## NaAg3HfTe4 in P-43m, (111) surface
r²SCAN results
surface energy: 0.39 J/m2

## intermetallic Ti2Fe4BeAl in P4/mmm, (001) facet
r²SCAN results
surface energy: 2.04 J/m2

## BiPdTe (bismuth palladium telluride) in P6_3/mmc, (11-21) facet
r²SCAN+rVV10 results
remark: perhaps lowered by a distortion
surface energy: 0.12 J/m2

## Ni3GaSb (nickel gallium antimonide) in P-6m2, (0001) facet, NM calculation
r²SCAN results
surface energy: 1.57 J/m2

## intermetallic Cu24Al7Sn in I4/mmm, (114) facet
r²SCAN results
surface energy: 1.59 J/m2

## TaBO4 in I4_1/a, (110) facet
r²SCAN results
surface energy: 0.66 J/m2

## Os2TiSn in Fm-3m, (100) surface
r²SCAN+rVV10 results
surface energy: 3.15 J/m2

## K3NaSn2S6 in C2/m, (131) surface
r²SCAN+rVV10 results
surface energy: 0.32 J/m2

## Sc2WO6 (scandium tungsten oxide) in P321, (10-11) facet
r²SCAN results
surface energy: 1.08 J/m2

## Mn3B (manganese boride) in Cmcm, (131) facet
r²SCAN results
surface energy: 2.29 J/m2

## Zr3Sb (zirconium antimonide) in P4_2/n, (110) facet
r²SCAN results
surface energy: 1.35 J/m2

## GaTh2Hf3N3 in Cmcm, (011) surface
r²SCAN results
surface energy: 1.69 J/m2

## TiTa6MoP8 (titanium tantalum molybdenum phosphide) in Cmm2, (110) facet
GGA-PBEsol results
surface energy: 2.53 J/m2

## B5C6N5 in Cc, (010) facet
r²SCAN results
surface energy: 3.75 J/m2

## CoRh2S4 in C2/m, (13-1) surface, no spin
r²SCAN+rVV10 results
surface energy: 1.25 J/m2

## GdBi15Te16Se16 in P1, (012) facet
r²SCAN+rVV10 results
surface energy: 0.37 J/m2

## ThMn2Pt3Sb3 in Imm2, (110) surface
r²SCAN results
surface energy: 0.96 J/m2

## intermetallic RuInGa2 in P4_2/mnm, (212) facet
r²SCAN+rVV10 results
surface energy: 1.45 J/m2

## Ga2SiS2 in P-3m1, (01-13) facet
r²SCAN+D4 results
surface energy: 0.97 J/m2

## Zr7Sn16TcO48 (zirconium tin technetium oxide) in P-31m, (10-11) facet
r²SCAN results
surface energy: 1.23 J/m2

## MgAl2SnN4 (magnesium aluminum tin nitride) in I-4, (110) facet
r²SCAN results
surface energy: 3.07 J/m2

## Sr10Ca2Al14O32Te in I-4, (310) facet
r²SCAN results
remark: may be polar
surface energy: 1.21 J/m2

## CrZr15O7N17 in P1, (01-1) facet
r²SCAN results
surface energy: 1.62 J/m2

## LiAg3Ta4O12 (lithium silver tantalum oxide) in R3, (10-11) facet
r²SCAN results
surface energy: 0.95 J/m2